the H-loss channel forming WHCl₃⁻ in DEA to gaseous WH₂Cl₃ was studied in ωB97M-V//ωB97X-D3(BJ) (remark: not checked against measurements; a structure keeps a stray imaginary mode), where its E_th (thermochemical, 0 K) equals 0.19 eV.